With r2SCAN, we obtain for CoRuTe4 (P2_1/c) a ΔEf of -0.24 eV/atom.